PBEsol gives Sr2HfNbO6 in P4/mmm (remark: doubtful: it includes the strain energy of another functional's geometry) an enthalpy of formation of -3.1 eV atom⁻¹. LDA gives LuYAl2O6 in Imm2 (remark: doubtful: it includes the strain energy of another functional's geometry) an enthalpy of formation of -3.7 eV atom⁻¹. PBE predicts that In8SeS4Te3 in Cmm2 (remark: doubtful: it includes the strain energy of another functional's geometry) has an enthalpy of formation of -0.4 eV atom⁻¹. PBE gives BaNbPt<sub>4</sub> in #216 (remark: doubtful: it includes the strain energy of another functional's geometry) an enthalpy of formation of -0.1 eV atom⁻¹. PBE+D3(BJ) predicts that TaMoN<sub>2</sub>Br<sub>2</sub> in #187 has an enthalpy of formation of -0.1 eV atom⁻¹. SCAN predicts that ordered Hf<sub>0.25</sub>Zr<sub>0.25</sub>Ti<sub>0.5</sub>S<sub>2</sub> in #10 (remark: doubtful: it includes the strain energy of another functional's geometry) has an enthalpy of formation of -1.6 eV atom⁻¹. SCAN predicts that B20 cobalt monosilicide in #198 (remark: doubtful: it includes the strain energy of another functional's geometry) has an enthalpy of formation of -0.5 eV atom⁻¹. As measured, it has a formation enthalpy of -100 kJ/mol (298 K). rSCAN predicts that AlSi3 in P-6m2 (remark: doubtful: it includes the strain energy of another functional's geometry) has an enthalpy of formation of 0.5 eV atom⁻¹.